Simulation summary

According to r2SCAN+rVV10, Th₂N₂Te (I4/mmm) has a mass density of 9.42 g/cm³, an energy above the lowest-energy combination of other phases of -360 meV/atom and a cohesive energy (E_coh) of 7.08 eV/atom. Experiment gives it a density of 9.44 g/cm³ ((Na0.25Bi0.75)2O2Cl type, X-ray density).

At the PBE level, SiB3O6 (C2) shows an average volume per atom of 29.3 Å³ per atom.

At the r2SCAN level, CuNbO₃ (C2/m) shows a mass density of 4.93 g/cm³ and a cohesive energy (E_coh) of 5.91 eV/atom.

According to r2SCAN+U, Fr3NiCl5 (Cmcm) has an average volume per atom of 36.0 Å³ per atom.

According to PBE, Al4Si2C5 (R-3m) has a compression modulus of 174 GPa.

According to HSE06, CsHg₂AlF₆ (Pmmm) has a calculated direct gap E_g^dir of 3.34 eV.

At the r2SCAN+rVV10 level, manganese perrhenate (MnRe₂O₈) (P3̄m1) shows an average volume per atom of 15.8 Å³ per atom.

According to r2SCAN, ScCr₃S₆ (R3) has an E_f of -1.28 eV/atom.

At the r2SCAN+rVV10 level, Ba₂MnI₂F₄ (I4/mmm) shows a calculated bandgap energy of 1.82 eV.

According to r2SCAN+rVV10, CrVO(PO₄) (C2/c) has an E_f of -2.49 eV/atom.

At the HSE06 level, bismuth orthotantalate (BiTaO₄) (C2/c) shows a calculated bandgap energy of 4.25 eV. Measurements on BiTaO4 (phase not stated) find a band gap of 2.7 eV.

According to HSE06, ZnInGaS₄ (R3m) has a calculated bandgap energy of 0.79 eV.

According to r2SCAN+U, Ba₄Co₂Sc₂O₁₁ (Cm) has a magnetic moment of 0.00 μB/atom.

At the r2SCAN+rVV10 level, KCu₄Si₂ (R3̄m) shows a mass density of 4.86 g/cm³, a cohesive energy (E_coh) of 3.85 eV/atom and a DOS at the Fermi level of 0.59 per eV per atom.

At the r2SCANh level, α-sodium manganese(III) oxide (C2/m) shows a calculated direct gap E_g^dir of 3.17 eV and a mass density of 4.29 g/cm³. Experiment gives NaMnO2 (β, Pmmn) a density of 4.2 g/cm³.

At the HSE06 level, K3As11 (C2) shows a calculated direct gap E_g^dir of 2.25 eV.

According to PBE, ScTaCrB₆ (Pmma) has a mass density of 6.96 g/cm³, an energy above the lowest-energy combination of other phases of -23 meV/atom, a cohesive energy (E_coh) of 6.70 eV/atom and a DOS at the Fermi level of 0.23 per eV per atom.

At the r2SCAN level, O (C2/m) shows a magnetic moment of 0.00 μB/atom.

At the a learned potential, which relaxed it where DFT didn't level, KLaIrO₅ (P1̄) shows a MLIP equilibrium volume V_0 of 14.84 Å³ per atom, a MLFF formation energy at the MLFF-optimized geometry of -1.832 eV/atom and a ΔE_hull from MLFF-only structural relaxation of 96 meV/atom.

According to r2SCAN, La₂Fe₂Si₂C (C2/m) has an average volume per atom of 18.3 Å³ per atom.

At the PBE level, Ti3Ta2Al12Si3 (I4/mmm) shows a calculated bandgap energy of 0.00 eV.

According to r2SCAN, Li₅CBr (P6̄m2) has a mass density of 2.16 g/cm³, an energy above the lowest-energy combination of other phases of 278 meV/atom and a cohesive energy (E_coh) of 2.66 eV/atom.

According to r2SCAN+U, KFe₂O₃ (Cm) has an average volume per atom of 11.9 Å³ per atom.

According to r2SCAN+rVV10, potassium trichlorocadmate (KCdCl₃) (R3̄) has an average volume per atom of 28.3 Å³ per atom.

At the PBE level, Ba₃Mg₄Cd₂Sb₆ (P3̄m1) shows a mass density of 4.91 g/cm³, an energy above the lowest-energy combination of other phases of 0 meV/atom and a cohesive energy (E_coh) of 2.67 eV/atom.

According to r2SCAN+rVV10, Ca3PdBr4 (P-3m1) (remark: the crystal is unstable) has an energy required to release solid Br of 2.47 eV per Br atom.

According to r2SCAN, ZrIn (P4/mmm) has a mass density of 7.80 g/cm³, an energy above the lowest-energy combination of other phases of -52 meV/atom, a cohesive energy (E_coh) of 4.48 eV/atom and a DOS at the Fermi level of 0.58 per eV per atom.

At the r2SCAN level, Ra2AcSbO6 (Fm-3m) shows a mass density of 8.57 g/cm³ and a cohesive energy (E_coh) of 5.36 eV/atom.

At the PBE level, LaEuO₂Se (Cmcm) shows an E_f of -2.78 eV/atom.

At the r2SCAN+rVV10 level, Rb₂CuInCl₆ (Fmm2) shows a mass density of 3.48 g/cm³, an energy above the lowest-energy combination of other phases of 51 meV/atom and a cohesive energy (E_coh) of 3.27 eV/atom.

At the r2SCAN level, LaThAl₂ (Amm2) shows a mass density of 6.23 g/cm³, an energy above the lowest-energy combination of other phases of 51 meV/atom, a cohesive energy (E_coh) of 4.64 eV/atom and a DOS at the Fermi level of 0.57 per eV per atom.

At the r2SCAN+U level, Fe3Ti5O12 (P1) shows a calculated bandgap energy of 0.76 eV.